| Crystal | Space group | Functional | Result |
|---|---|---|---|
| C2GaHf4P | P-6m2 | r²SCAN | elastic stiffness C11 315 GPa; elastic stiffness C12 82.0 GPa; elastic stiffness C13 99.6 GPa; elastic stiffness C33 298 GPa; elastic stiffness C44 127 GPa |
| C14H15ClO2S | P-1 | r2SCAN+rVV10 | mean net atomic charge of C from Bader analysis 0.06 e; mean net atomic charge of H from Bader analysis 0.04 e; mean net atomic charge of O from Bader analysis -1.24 e; mean net atomic charge of S from Bader analysis 1.36 e; mean net atomic charge of Cl from Bader analysis -0.27 e |
| CsNaNbF6 | P-31c | HSE06 | calculated smallest direct gap 2.41 eV |
| CaP2Pd2Sr | P-3m1 | r²SCAN | average Bader volume of Sr 18.5 Å^3; average Bader volume of Ca 13.6 Å^3; average Bader volume of Pd 22.8 Å^3; average Bader volume of P 24.0 Å^3 |
| B2FeRh3Ru2Sc2 | Pbam | r²SCAN | average Bader volume of Sc 9.7 Å^3; average Bader volume of Fe 11.1 Å^3; average Bader volume of Ru 17.2 Å^3; average Bader volume of Rh 16.7 Å^3; average Bader volume of B 7.5 Å^3 |
| Bi2Na3SbTe6 | C2/m | r2SCAN+rVV10 | principal component of the electric field gradient at the bismuth site 3.16 ×10²¹ V/m²; Bi quadrupolar asymmetry parameter ηQ 0.09; magnitude of the Bi quadrupole coupling constant 32.2 MHz; highest NQR transition frequency for Bi 5.36 MHz; principal component of the electric field gradient at the antimony site 1.47 ×10²¹ V/m²; Sb quadrupolar asymmetry parameter ηQ 0.20 |
| rhombohedral perovskite LaNiO3 | - | HSE06 | max abs(m) in Ni atomic spheres 1.32 μB |
| HfMg2Pd3 | Cmmm | r²SCAN | principal component of the electric field gradient at the hafnium site 2.75 ×10²¹ V/m²; Hf quadrupolar asymmetry parameter ηQ 0.46; magnitude of the Hf quadrupole coupling constant 224 MHz; highest NQR transition frequency for Hf 47.0 MHz |